DFT results

| compound | case | theory | remark | result |
|---|---|---|---|---|
| HfO$_{2}$ (amorphous, bare surface) | (cyclopentadienyl)tris(dimethylamido)hafnium adsorbed, A = 1.19 nm², P = 10 Pa | transition-state theory on rev-vdW-DF2//r²SCAN+rVV10 | this method missed its lab check on desorption; crowded by its periodic images; one patch of a glass that a learned potential made | log10 of the fractional coverage of physisorbed or chemisorbed intact molecules in equilibrium with the gas at 250 °C, not counting reactions 0.0 |
| amorphous Si3N4 with 4.3 NH2 and 4.3 NH per nm² | reaction CCTBA → Co2(CO)5(C6H10)* + CO (CCTBA = dicobalt hexacarbonyl tert-butylacetylene), 1.16 nm² cell, gas at 10 Pa | transition-state theory on HSE06-D3(BJ)//r²SCAN+rVV10 | r2SCAN+rVV10 missed its lab check on sticking probabilities; a lower, reacted state exists; its edge-sharing tetrahedra may be unusually reactive; its electronic state is in doubt; one patch of a glass that a learned potential made; the reference surface relaxed to a lower form; the slab has a lower form | log10 of the reverse rate constant in s⁻¹ at 250 °C 7.6; decadic logarithm of the reaction probability per incident molecule at 250 °C -7.6 |
| pristine (100) surface of TiN | reaction Mo(CO)6 → Mo(CO)5* + CO*, surface cell area 1.16 nm² | optB88-vdW//r²SCAN+rVV10 | not checked against measurements | annealed-surface reaction energy, separated reactants to adsorbed products -2.11 eV |
| bare (110) face of molybdenum | reaction MoO2Br2 → MoOBr2* + O* at a full inhibitor layer of butanethiol (bound by BuSH → C4H9S* + ½ H2; 5.9 per nm²), A = 1.54 nm², P = 10 Pa | transition-state theory on optB88-vdW//r²SCAN+rVV10 | not checked against measurements; from a constrained structure, not a true saddle; the adsorbed precursor is ionized, so this holds only at about one per cell; the inhibitors move aside, over an unknown barrier; the top may be a constrained point on the way into the layer; with estimated vibrations | log k (base 10, k in s⁻¹) for the surface reaction from the adsorbed state at 400 °C -6.5 |
| a-MoO$_{3}$ with 4.1 OH/nm² (Mo native oxide model) | reaction Ru(tmm)(CO)3 → Ru(tmm)(CO)2* + CO (Ru(tmm)(CO)3 = tricarbonyl(trimethylenemethane)ruthenium) at a full inhibitor layer of aniline (bound by aniline + OH* → C6H6N* + H2O; 2.7 per nm²), surface cell area 1.46 nm² | r²SCAN+rVV10 | not checked against measurements; a structure isn't fully relaxed; one patch of a glass that a learned potential made | E(separated products) − E(separated reactants) 0.85 eV |
| amorphous TiO2 with 4.1 OH per nm², carrying the product of O-H* + Mo(MeCp)(CO)2(NO) → O-Mo(CO)2(NO)* + MeCpH | reaction Mo(CO)2(NO)* + H2 → Mo(CO)(NO)(H2)* + CO, 1.46 nm² cell, gas at 10 Pa | transition-state theory on optB88-vdW//r²SCAN+rVV10 | not checked against measurements; one patch of a glass that a learned potential made; with estimated vibrations | log k (base 10, k in s⁻¹) for the surface reaction from the adsorbed state at 250 °C -5.4 |
| amorphous WO$_{3}$ with 4.1 × 10¹⁴ OH/cm² (model of W native oxide) | reaction O-[C6H11]* + MoCl5 → O-MoCl4* + [C6H11]Cl at a full inhibitor layer of 3-hexyne (bound by hexyne + H* → C6H11*; 2.7 per nm²), less one molecule per cell,, surface cell area 1.46 nm² | optB88-vdW//r²SCAN+rVV10 | not checked against measurements; a higher saddle may lie on the way; from a constrained structure, not a true saddle; may be too low, as electrons probably enter the slab's coarsely sampled conduction band; one patch of a glass that a learned potential made | transition-state level, with the zero of energy at the separated reactants 2.10 eV; surface reaction barrier starting from the adsorbed state 3.14 eV |
| hydroxylated hexagonal La$_{2}$O$_{3}$(0001) (10.0 OH/nm²) | reaction Ru(tmm)(CO)3 → RuC7H6O3* (in which the surface's O-H bond parts; Ru(tmm)(CO)3 = tricarbonyl(trimethylenemethane)ruthenium), A = 1.20 nm², P = 10 Pa | transition-state theory on rev-vdW-DF2//r²SCAN+rVV10 | this method missed its lab check on sticking probabilities; the slab has a lower form; the surface has many forms, and lower ones may exist | log10 of the reverse rate constant in s⁻¹ at 250 °C 3.9 |